With GGA-PBE, we obtain for bcc wolfram(110) (9.0 Å thick) a work function of 4.80 eV. Experimentally, it has a work function of 5.25 eV ((110) face, clean surface).
Calculations on chromium tetraboride(110) (Immm, #71) (9.7 Å thick) with LDA (remark: doubtful: it includes the strain energy of another functional's geometry) yield a surface energy of 3.01 J/m².
With PBE+D3, we obtain for a neutral Zn self-interstitial (Znᵢ) in MgZnSn₂O₆ (R3, #146) (40-atom cell, chemical potentials of the pure elements) (remark: doubtful: it includes the strain energy of another functional's geometry) a formation energy of 2.66 eV.
With WC, we obtain for WGeSi (I4mm, #107) (remark: doubtful: it includes the strain energy of another functional's geometry) a formation energy of -0.16 eV per atom.
Calculations on zirconium(III) nitride (Immm, #71) with GGA-PBEsol yield a lattice constant a of 3.220 Å, a lattice constant b of 3.221 Å, a lattice constant c of 4.553 Å, a density of 7.400 g/cm³, a mean distance to the nearest neighbour of 2.277 Å and a mean distance from Zr to its 6 nearest neighbours of 2.277 Å. When ZrN (cubic, Fm-3m) is measured, the density is 7.09 g/cm³ (298 K).
With GGA-PBEsol, we obtain for CoNiSi₂(001) (P2₁, #4) (8.9 Å thick) a surface energy of 1.55 J/m².
With GGA-PBEsol, we obtain for MgHgZnTe₃(112̄0) (P3m1, #156) (6.7 Å thick) a mean distance to the nearest neighbour of 2.674 Å, a distance between the film's outermost nuclei of 5.028 Å and a shortest distance between two atoms of 2.575 Å.
With GGA-PBEsol, we obtain for Fe incorporated on the W sublattice (Fe(W)) in TaW (Cmmm, #65) (doped with 6.25% iron) a lattice constant a of 3.195 Å, a lattice constant b of 4.565 Å, a lattice constant c of 4.489 Å, a mean distance from the doped site to its 8 nearest neighbours of 2.742 Å and a change in volume per atom of -0.941 %.